Simulation summary

1. AlMg₃Sr (space group P2₁/m): r²SCAN interband ε_2 at 0.5 eV 72, interband ε_2 at 0.75 eV 49, interband ε_2 at 1 eV 33, interband ε_2 at 1.25 eV 26, interband ε_2 at 1.5 eV 26, interband ε_2 at 2 eV 25
2. Al₂GaAg₉ (space group P4/mmm): r²SCAN interband ε_2 at 3 eV 5.1, interband ε_2 at 5 eV 4.1
3. Al₅Rh₄Zr (space group P4/mmm): r²SCAN interband ε_2 at 0.5 eV 51, interband ε_2 at 0.75 eV 45, interband ε_2 at 1 eV 36, interband ε_2 at 1.25 eV 29, interband ε_2 at 1.5 eV 25, interband ε_2 at 2 eV 16
4. CuPd₄Sr₂Sb₃ (space group P-4m2): r²SCAN interband ε_2 at 3 eV 8.0, interband ε_2 at 5 eV 5.8
5. YCa₅S₆ (space group C2/m): r²SCAN interband ε_2 at 3 eV 0.09, interband ε_2 at 5 eV 3.9
6. BiIn₂Pt₈ (space group P4/mmm): r²SCAN interband ε_2 at 3 eV 12, interband ε_2 at 5 eV 6.4
7. TaWS4 (space group Cmm2): r²SCAN+rVV10 interband ε_2 at 0.5 eV 26, interband ε_2 at 0.75 eV 10, interband ε_2 at 1 eV 3.5, interband ε_2 at 1.25 eV 0.93, interband ε_2 at 1.5 eV 0.55, interband ε_2 at 2 eV 0.41
8. Ag₅PtPd₂ (space group Pbam): r²SCAN interband ε_2 at 0.5 eV 98, interband ε_2 at 0.75 eV 35, interband ε_2 at 1 eV 25, interband ε_2 at 1.25 eV 20, interband ε_2 at 1.5 eV 17, interband ε_2 at 2 eV 13
9. AuBaGe₃ (space group I4mm): r²SCAN interband ε_2 at 0.5 eV 34, interband ε_2 at 0.75 eV 27, interband ε_2 at 1 eV 26, interband ε_2 at 1.25 eV 23, interband ε_2 at 1.5 eV 23, interband ε_2 at 2 eV 21
10. Cu₄Tb₃Ge₄ (space group Immm): r²SCAN interband ε_2 at 0.5 eV 35, interband ε_2 at 0.75 eV 21, interband ε_2 at 1 eV 14, interband ε_2 at 1.25 eV 14, interband ε_2 at 1.5 eV 17, interband ε_2 at 2 eV 17
11. Zn₂Ru₄HfGe (space group P4/mmm): r²SCAN interband ε_2 at 0.5 eV 91, interband ε_2 at 0.75 eV 42, interband ε_2 at 1 eV 30, interband ε_2 at 1.25 eV 21, interband ε_2 at 1.5 eV 14, interband ε_2 at 2 eV 12
12. CaAuAl6 (space group P4/mmm): r²SCAN interband ε_2 at 0.5 eV 30, interband ε_2 at 0.75 eV 29, interband ε_2 at 1 eV 33, interband ε_2 at 1.25 eV 30, interband ε_2 at 1.5 eV 29, interband ε_2 at 2 eV 24